DFT results

formula  symmetry  method  remark  direct absorption edge (α = 1 μm⁻¹) [eV]  calculated optical absorption onset relative to E_g [eV]  direct absorption edge (α = 10 μm⁻¹) [eV]  direct contribution to the absorption coefficient at 589 nm [per μm]  ideal solar cell efficiency for a 0.5 μm thick absorber with direct absorption only [%]
monoclinic Tl2HfBr4Cl2  C2/m, monoclinic  r²SCAN+rVV10 shifted to the HSE06 gap  -  4.45  0.31  4.62  0.00  0.0
SmTbO2Se  P3m1  r²SCAN shifted to the HSE06 gap  4f levels left out  4.10  0.97  4.73  0.00  0.1